Simulation summary

Within r2SCAN, LuPtIn (P-62m) (crystal structure from r2SCAN) is found to have a ρ₀λ product along a (constant mean free path approximation) of 21.5 ×10⁻¹⁶ Ω m², a c-axis ρ₀λ figure of merit in the constant-mean-free-path approximation of 9.20 ×10⁻¹⁶ Ω m² and a ρλ product (constant mean free path, from the direction-averaged conductivity) of 14.9 ×10⁻¹⁶ Ω m². Within HSE06, TaReSi (Ima2) (after r2SCAN structural relaxation, unit cell with c < a < b) is found to have a ρ₀λ product along a (constant mean free path approximation) of 55.0 ×10⁻¹⁶ Ω m², a ρ₀λ product along b (constant mean free path approximation) of 45.8 ×10⁻¹⁶ Ω m², a c-axis ρ₀λ figure of merit in the constant-mean-free-path approximation of 75.3 ×10⁻¹⁶ Ω m² and a ρλ product (constant mean free path, from the direction-averaged conductivity) of 56.3 ×10⁻¹⁶ Ω m². Within r²SCAN + SOC, BaCu2As2 (I4/mmm) (crystal structure from r2SCAN) is found to have a ρ₀λ product along a (constant mean free path approximation) of 12.9 ×10⁻¹⁶ Ω m², a c-axis ρ₀λ figure of merit in the constant-mean-free-path approximation of 24.2 ×10⁻¹⁶ Ω m² and a ρλ product (constant mean free path, from the direction-averaged conductivity) of 15.3 ×10⁻¹⁶ Ω m². Within LAK, LaAuBi2 (P4/nmm) (crystal structure from r2SCAN) (remark: without dispersion, so weakly bound layers or chains may lie too far apart) is found to have a ρ₀λ product along a (constant mean free path approximation) of 18.2 ×10⁻¹⁶ Ω m², a c-axis ρ₀λ figure of merit in the constant-mean-free-path approximation of 36.8 ×10⁻¹⁶ Ω m² and a ρλ product (constant mean free path, from the direction-averaged conductivity) of 21.9 ×10⁻¹⁶ Ω m². Rh6Sn4B (P6_3/mmc) (crystal structure from r2SCAN) was studied in r²SCAN + SOC, where its ρ₀λ product along a (constant mean free path approximation) equals 48.4 ×10⁻¹⁶ Ω m², its c-axis ρ₀λ figure of merit in the constant-mean-free-path approximation equals 23.1 ×10⁻¹⁶ Ω m² and its ρλ product (constant mean free path, from the direction-averaged conductivity) equals 35.5 ×10⁻¹⁶ Ω m². Bi3Se4 (R-3m) (crystal structure from r2SCAN) was studied in r2SCAN (remark: without dispersion, so weakly bound layers or chains may lie too far apart), where its ρ₀λ product along a (constant mean free path approximation) equals 24.8 ×10⁻¹⁶ Ω m², its c-axis ρ₀λ figure of merit in the constant-mean-free-path approximation equals 110 ×10⁻¹⁶ Ω m² and its ρλ product (constant mean free path, from the direction-averaged conductivity) equals 33.4 ×10⁻¹⁶ Ω m². Within LAK, Zr3Al4C6 (R-3m) (r2SCAN structure) is found to have a ρ₀λ product along a (constant mean free path approximation) of 28.2 ×10⁻¹⁶ Ω m², a c-axis ρ₀λ figure of merit in the constant-mean-free-path approximation of 233 ×10⁻¹⁶ Ω m² and a ρλ product (constant mean free path, from the direction-averaged conductivity) of 39.9 ×10⁻¹⁶ Ω m². rutile PtO2 (P4_2/mnm) (crystal structure from r2SCAN) was studied in LAK (remark: it has a gap, or nearly one, in some functional, so may be no metal; the lattice has imaginary phonons at 295 K in one or more functionals), where its ρ₀λ product along a (constant mean free path approximation) equals 63.6 ×10⁻¹⁶ Ω m², its c-axis ρ₀λ figure of merit in the constant-mean-free-path approximation equals 63.6 ×10⁻¹⁶ Ω m² and its ρλ product (constant mean free path, from the direction-averaged conductivity) equals 63.6 ×10⁻¹⁶ Ω m². Within r2SCAN, LaRe2Si2 (Imma) (structure optimized with r2SCAN, axes chosen so that c > b > a) is found to have a ρ₀λ product along a (constant mean free path approximation) of 21.9 ×10⁻¹⁶ Ω m², a ρ₀λ product along b (constant mean free path approximation) of 27.4 ×10⁻¹⁶ Ω m², a c-axis ρ₀λ figure of merit in the constant-mean-free-path approximation of 104 ×10⁻¹⁶ Ω m² and a ρλ product (constant mean free path, from the direction-averaged conductivity) of 32.7 ×10⁻¹⁶ Ω m². Within HSE06, NiAs-type NiBi (crystal structure from r2SCAN) is found to have a ρ₀λ product along a (constant mean free path approximation) of 8.99 ×10⁻¹⁶ Ω m², a c-axis ρ₀λ figure of merit in the constant-mean-free-path approximation of 10.8 ×10⁻¹⁶ Ω m² and a ρλ product (constant mean free path, from the direction-averaged conductivity) of 9.52 ×10⁻¹⁶ Ω m². Within PBEsol, Li2Pt (P6/mmm) (remark: not checked against measurements; the lattice has imaginary phonons at 295 K in one or more functionals) is found to have a ρ₀λ product along a (constant mean free path approximation) of 25.2 ×10⁻¹⁶ Ω m², a c-axis ρ₀λ figure of merit in the constant-mean-free-path approximation of 6.65 ×10⁻¹⁶ Ω m² and a directionally averaged resistivity–mean free path product, constant-λ approximation of 13.1 ×10⁻¹⁶ Ω m². Within r2SCAN, CaNi12B6 (R-3m) (crystal structure from r2SCAN) is found to have a ρ₀λ product along a (constant mean free path approximation) of 14.5 ×10⁻¹⁶ Ω m², a c-axis ρ₀λ figure of merit in the constant-mean-free-path approximation of 13.6 ×10⁻¹⁶ Ω m² and a ρλ product (constant mean free path, from the direction-averaged conductivity) of 14.2 ×10⁻¹⁶ Ω m². Within LAK, B31 RhSi (r2SCAN cell and atomic positions, with c > a > b) is found to have a ρ₀λ product along a (constant mean free path approximation) of 111 ×10⁻¹⁶ Ω m², a ρ₀λ product along b (constant mean free path approximation) of 16.7 ×10⁻¹⁶ Ω m², a c-axis ρ₀λ figure of merit in the constant-mean-free-path approximation of 30.4 ×10⁻¹⁶ Ω m² and a ρλ product (constant mean free path, from the direction-averaged conductivity) of 29.5 ×10⁻¹⁶ Ω m². Within PBEsol, La3Ge3Cl2 (C2/m) (r2SCAN structure, axes b < c < a) (remark: without dispersion, so weakly bound layers or chains may lie too far apart) is found to have a ρλ product (constant mean free path, from the direction-averaged conductivity) of 52.6 ×10⁻¹⁶ Ω m². Within r2SCAN, B19 MoRh (Pmma) (remark: not checked against measurements; the phonons aren't converged; the lattice has imaginary phonons at 295 K in one or more functionals) is found to have a ρ₀λ product along a (constant mean free path approximation) of 6.66 ×10⁻¹⁶ Ω m², a ρ₀λ product along b (constant mean free path approximation) of 5.27 ×10⁻¹⁶ Ω m², a c-axis ρ₀λ figure of merit in the constant-mean-free-path approximation of 7.49 ×10⁻¹⁶ Ω m² and a directionally averaged resistivity–mean free path product, constant-λ approximation of 6.33 ×10⁻¹⁶ Ω m². fluorite-type AuGa2 (crystal structure from r2SCAN) was studied in r²SCAN + SOC, where its ρλ at constant λ equals 11.2 ×10⁻¹⁶ Ω m². LaNiSn (Pnma) (r2SCAN-relaxed structure, b < c < a) was studied in r2SCAN, where its ρ₀λ product along a (constant mean free path approximation) equals 18.7 ×10⁻¹⁶ Ω m², its ρ₀λ product along b (constant mean free path approximation) equals 21.4 ×10⁻¹⁶ Ω m², its c-axis ρ₀λ figure of merit in the constant-mean-free-path approximation equals 30.9 ×10⁻¹⁶ Ω m² and its ρλ product (constant mean free path, from the direction-averaged conductivity) equals 22.6 ×10⁻¹⁶ Ω m². Within r2SCAN, Hf5Sn3 (P6_3/mcm) (crystal structure from r2SCAN) is found to have a ρ₀λ product along a (constant mean free path approximation) of 35.8 ×10⁻¹⁶ Ω m², a c-axis ρ₀λ figure of merit in the constant-mean-free-path approximation of 18.0 ×10⁻¹⁶ Ω m² and a ρλ product (constant mean free path, from the direction-averaged conductivity) of 26.9 ×10⁻¹⁶ Ω m². Ni3CdN (Pm-3m) (crystal structure from r2SCAN) was studied in PBEsol, where its ρλ at constant λ equals 13.8 ×10⁻¹⁶ Ω m². Within r²SCAN + SOC, L12 NbZn3 (Pm-3m) (remark: not checked against measurements) is found to have a ρλ at constant λ of 15.0 ×10⁻¹⁶ Ω m². Within r2SCAN, gamma-ZrH (crystal structure from r2SCAN) is found to have a ρ₀λ product along a (constant mean free path approximation) of 20.6 ×10⁻¹⁶ Ω m², a c-axis ρ₀λ figure of merit in the constant-mean-free-path approximation of 8.50 ×10⁻¹⁶ Ω m² and a ρλ product (constant mean free path, from the direction-averaged conductivity) of 14.0 ×10⁻¹⁶ Ω m². Within HSE06, SrPdSn3 (I4mm) (crystal structure from r2SCAN) is found to have a ρ₀λ product along a (constant mean free path approximation) of 17.1 ×10⁻¹⁶ Ω m², a c-axis ρ₀λ figure of merit in the constant-mean-free-path approximation of 25.3 ×10⁻¹⁶ Ω m² and a ρλ product (constant mean free path, from the direction-averaged conductivity) of 19.1 ×10⁻¹⁶ Ω m². Within r2SCAN, TaMoN (P4/nmm) (crystal structure from r2SCAN) (remark: the lattice has imaginary phonons at 295 K in one or more functionals) is found to have a ρ₀λ product along a (constant mean free path approximation) of 9.29 ×10⁻¹⁶ Ω m², a c-axis ρ₀λ figure of merit in the constant-mean-free-path approximation of 81.5 ×10⁻¹⁶ Ω m² and a ρλ product (constant mean free path, from the direction-averaged conductivity) of 13.2 ×10⁻¹⁶ Ω m². cuprostibite (Cu2Sb) (crystal structure from r2SCAN) was studied in r²SCAN + SOC, where its ρ₀λ product along a (constant mean free path approximation) equals 11.0 ×10⁻¹⁶ Ω m², its c-axis ρ₀λ figure of merit in the constant-mean-free-path approximation equals 15.0 ×10⁻¹⁶ Ω m² and its ρλ product (constant mean free path, from the direction-averaged conductivity) equals 12.0 ×10⁻¹⁶ Ω m². NaSi6 (Cmcm) (structure optimized with r2SCAN, axes chosen so that c > b > a) was studied in PBEsol, where its ρ₀λ product along a (constant mean free path approximation) equals 13.2 ×10⁻¹⁶ Ω m², its ρ₀λ product along b (constant mean free path approximation) equals 58.3 ×10⁻¹⁶ Ω m², its c-axis ρ₀λ figure of merit in the constant-mean-free-path approximation equals 27.3 ×10⁻¹⁶ Ω m² and its ρλ product (constant mean free path, from the direction-averaged conductivity) equals 23.1 ×10⁻¹⁶ Ω m². D019 Al3Y was studied in PBEsol (remark: not checked against measurements), where its ρ₀λ product along a (constant mean free path approximation) equals 22.9 ×10⁻¹⁶ Ω m², its c-axis ρ₀λ figure of merit in the constant-mean-free-path approximation equals 11.0 ×10⁻¹⁶ Ω m² and its directionally averaged resistivity–mean free path product, constant-λ approximation equals 16.8 ×10⁻¹⁶ Ω m². Within LAK, Li7Pb2 (P-3m1) (r2SCAN structure) is found to have a ρ₀λ product along a (constant mean free path approximation) of 20.1 ×10⁻¹⁶ Ω m², a c-axis ρ₀λ figure of merit in the constant-mean-free-path approximation of 38.0 ×10⁻¹⁶ Ω m² and a ρλ product (constant mean free path, from the direction-averaged conductivity) of 23.8 ×10⁻¹⁶ Ω m². Ga (Cmcm) was studied in HSE06 (remark: not checked against measurements; the lattice has imaginary phonons at 295 K in one or more functionals), where its ρ₀λ product along a (constant mean free path approximation) equals 8.17 ×10⁻¹⁶ Ω m², its ρ₀λ product along b (constant mean free path approximation) equals 8.13 ×10⁻¹⁶ Ω m², its c-axis ρ₀λ figure of merit in the constant-mean-free-path approximation equals 5.61 ×10⁻¹⁶ Ω m² and its directionally averaged resistivity–mean free path product, constant-λ approximation equals 7.08 ×10⁻¹⁶ Ω m². Heusler ScPd2In (crystal structure from r2SCAN) was studied in HSE06 (remark: the lattice has imaginary phonons at 295 K in one or more functionals), where its ρλ at constant λ equals 9.87 ×10⁻¹⁶ Ω m². ZrRuSi (P-62m) (crystal structure from r2SCAN) was studied in r2SCAN, where its ρ₀λ product along a (constant mean free path approximation) equals 41.3 ×10⁻¹⁶ Ω m², its c-axis ρ₀λ figure of merit in the constant-mean-free-path approximation equals 6.71 ×10⁻¹⁶ Ω m² and its ρλ product (constant mean free path, from the direction-averaged conductivity) equals 15.2 ×10⁻¹⁶ Ω m². La7Pt3 (P6_3mc) (crystal structure from r2SCAN) was studied in r²SCAN + SOC, where its ρ₀λ product along a (constant mean free path approximation) equals 46.8 ×10⁻¹⁶ Ω m², its c-axis ρ₀λ figure of merit in the constant-mean-free-path approximation equals 28.0 ×10⁻¹⁶ Ω m² and its ρλ product (constant mean free path, from the direction-averaged conductivity) equals 38.2 ×10⁻¹⁶ Ω m². Within LAK, YMo6Se8 (R-3) (r2SCAN structure) is found to have a ρ₀λ product along a (constant mean free path approximation) of 113 ×10⁻¹⁶ Ω m², a c-axis ρ₀λ figure of merit in the constant-mean-free-path approximation of 25.6 ×10⁻¹⁶ Ω m² and a ρλ product (constant mean free path, from the direction-averaged conductivity) of 52.9 ×10⁻¹⁶ Ω m².